We ran GGA-PBEsol on Zn2Sb2O7 [C2/c] (in the Zn2V2O7 lattice) (remark: doubtful) and found that its mean electronic relative permittivity is 4.719 and its long-wavelength refractive index (mean over directions) is 2.172.